Computed values

RuCo2WP4 (P-6m2) / r²SCAN / unscreened plasma energy of free electrons: 3.61 eV / least unscreened plasma energy over polarisations: 2.07 eV / lowest plasmon: 22.01 eV / plasmonic quality −ε1/ε2 at 633 nm: 0.13 / sunlight absorbed by an opaque piece: 45 % / daylight through a 10 nm film: 28 %
Ti4N3S (P6_3/mmc) / r²SCAN / unscreened plasma energy of free electrons: 3.73 eV / least unscreened plasma energy over polarisations: 3.06 eV / lowest plasmon: 16.03 eV / plasmonic quality −ε1/ε2 at 633 nm: 1.2 / sunlight absorbed by an opaque piece: 33 % / daylight through a 10 nm film: 35 %
ScBa2GeO6 (Fm-3m) / r²SCAN / unscreened plasma energy of free electrons: 1.83 eV / lowest plasmon: 1.15 eV / width of clear window above plasmon: 0.49 eV / sunlight absorbed by an opaque piece: 81 % / daylight through a 10 nm film: 96 % / mean interband ε2 from 800 to 2500 nm: 1.3
NiV4GeC2 (P-6m2) / r²SCAN / unscreened plasma energy of free electrons: 3.24 eV / least unscreened plasma energy over polarisations: 1.80 eV / lowest plasmon: 18.71 eV / plasmonic quality −ε1/ε2 at 633 nm: 0.00 / sunlight absorbed by an opaque piece: 40 % / daylight through a 10 nm film: 19 %
UCuAsN (P4/nmm) / r²SCAN / unscreened plasma energy of free electrons: 1.59 eV / least unscreened plasma energy over polarisations: 1.53 eV / lowest plasmon: 16.81 eV / sunlight absorbed by an opaque piece: 51 % / daylight through a 10 nm film: 27 % / width of hyperbolic range: 0.00 eV
Ga3RhMg2 (P6_3/mmc) / r²SCAN / unscreened plasma energy of free electrons: 5.29 eV / least unscreened plasma energy over polarisations: 5.11 eV / lowest plasmon: 15.03 eV / plasmonic quality −ε1/ε2 at 633 nm: 0.04 / sunlight absorbed by an opaque piece: 39 % / daylight through a 10 nm film: 19 %
IrHfGe (P-62m) / r²SCAN / unscreened plasma energy of free electrons: 2.65 eV / least unscreened plasma energy over polarisations: 2.07 eV / lowest plasmon: 21.32 eV / sunlight absorbed by an opaque piece: 51 % / daylight through a 10 nm film: 24 % / width of hyperbolic range: 0.00 eV
ReZnRa2O6 (Fm-3m) / r²SCAN / unscreened plasma energy of free electrons: 1.15 eV / lowest plasmon: 0.82 eV / width of clear window above plasmon: 1.90 eV / sunlight absorbed by an opaque piece: 80 % / daylight through a 10 nm film: 93 % / mean interband ε2 from 800 to 2500 nm: 0.15
VCoRuSi (F-43m) / r²SCAN / unscreened plasma energy of free electrons: 1.62 eV / lowest plasmon: 20.76 eV / sunlight absorbed by an opaque piece: 48 % / daylight through a 10 nm film: 15 % / mean interband ε2 from 800 to 2500 nm: 23
Nb4CoGe (P4/mcc) / r²SCAN / unscreened plasma energy of free electrons: 2.29 eV / least unscreened plasma energy over polarisations: 2.23 eV / lowest plasmon: 19.57 eV / sunlight absorbed by an opaque piece: 41 % / daylight through a 10 nm film: 16 % / width of hyperbolic range: 0.00 eV
Rh6MgAs4 (P-6m2) / r²SCAN / unscreened plasma energy of free electrons: 2.84 eV / sunlight absorbed by an opaque piece: 48 % / daylight through a 10 nm film: 25 % / mean interband ε2 from 800 to 2500 nm: 30
Sr2MgGa (Fm-3m) / r²SCAN / unscreened plasma energy of free electrons: 4.13 eV / lowest plasmon: 10.21 eV / plasmonic quality −ε1/ε2 at 633 nm: 0.42 / sunlight absorbed by an opaque piece: 37 % / daylight through a 10 nm film: 28 % / mean interband ε2 from 800 to 2500 nm: 24
LaPd2Sn (Pnma) / r²SCAN / unscreened plasma energy of free electrons: 2.04 eV / least unscreened plasma energy over polarisations: 1.53 eV / lowest plasmon: 11.48 eV / plasmonic quality −ε1/ε2 at 633 nm: 0.04 / sunlight absorbed by an opaque piece: 46 % / daylight through a 10 nm film: 26 %
LaPtAl (Pbcm) / r²SCAN / unscreened plasma energy of free electrons: 2.90 eV / least unscreened plasma energy over polarisations: 1.95 eV / lowest plasmon: 13.32 eV / plasmonic quality −ε1/ε2 at 633 nm: 0.09 / sunlight absorbed by an opaque piece: 43 % / daylight through a 10 nm film: 27 %
Sc5Rh6In (Immm) / r²SCAN / unscreened plasma energy of free electrons: 3.24 eV / least unscreened plasma energy over polarisations: 3.07 eV / lowest plasmon: 11.94 eV / plasmonic quality −ε1/ε2 at 633 nm: 0.38 / sunlight absorbed by an opaque piece: 43 % / daylight through a 10 nm film: 41 %
Mo2WTa2Si3 (Ibam) / r²SCAN / unscreened plasma energy of free electrons: 2.85 eV / least unscreened plasma energy over polarisations: 2.40 eV / lowest plasmon: 22.12 eV / sunlight absorbed by an opaque piece: 40 % / daylight through a 10 nm film: 19 % / width of hyperbolic range: 0.00 eV
YMg2Rh (Cmcm) / r²SCAN / unscreened plasma energy of free electrons: 3.97 eV / least unscreened plasma energy over polarisations: 3.50 eV / lowest plasmon: 11.69 eV / plasmonic quality −ε1/ε2 at 633 nm: 0.21 / sunlight absorbed by an opaque piece: 38 % / daylight through a 10 nm film: 30 %
Ir2La2Te (P6_3/mmc) / r2SCAN+rVV10 / unscreened plasma energy of free electrons: 1.68 eV / lowest plasmon: 13.05 eV / interband onset: 0.56 eV / sunlight absorbed by an opaque piece: 53 % / daylight through a 10 nm film: 26 % / width of hyperbolic range: 0.02 eV
Pd3Nb12Ta (Pmmm) / r²SCAN / unscreened plasma energy of free electrons: 2.42 eV / least unscreened plasma energy over polarisations: 2.02 eV / lowest plasmon: 10.24 eV / plasmonic quality −ε1/ε2 at 633 nm: 0.29 / sunlight absorbed by an opaque piece: 31 % / daylight through a 10 nm film: 13 %
Zn9Cu4Ba (I4/mcm) / r²SCAN / unscreened plasma energy of free electrons: 4.24 eV / least unscreened plasma energy over polarisations: 3.98 eV / lowest plasmon: 11.42 eV / plasmonic quality −ε1/ε2 at 633 nm: 0.33 / sunlight absorbed by an opaque piece: 32 % / daylight through a 10 nm film: 21 %
Sn8In3Ba3 (Immm) / r²SCAN / unscreened plasma energy of free electrons: 3.83 eV / least unscreened plasma energy over polarisations: 2.95 eV / lowest plasmon: 11.12 eV / plasmonic quality −ε1/ε2 at 633 nm: 0.45 / sunlight absorbed by an opaque piece: 33 % / daylight through a 10 nm film: 22 %
Zr6CBi (R-3) / r²SCAN / unscreened plasma energy of free electrons: 2.26 eV / least unscreened plasma energy over polarisations: 2.15 eV / lowest plasmon: 16.32 eV / sunlight absorbed by an opaque piece: 45 % / daylight through a 10 nm film: 21 % / width of hyperbolic range: 0.00 eV
InSb2Te (C2/m) / r2SCAN+rVV10 / unscreened plasma energy of free electrons: 5.37 eV / least unscreened plasma energy over polarisations: 3.74 eV / lowest plasmon: 5.34 eV / plasmonic quality −ε1/ε2 at 633 nm: 0.69 / sunlight absorbed by an opaque piece: 29 % / daylight through a 10 nm film: 15 %
ordered NiRhAs0.5P0.5 (P4mm) / r²SCAN / unscreened plasma energy of free electrons: 3.27 eV / least unscreened plasma energy over polarisations: 2.94 eV / lowest plasmon: 20.07 eV / sunlight absorbed by an opaque piece: 48 % / daylight through a 10 nm film: 22 % / width of hyperbolic range: 0.00 eV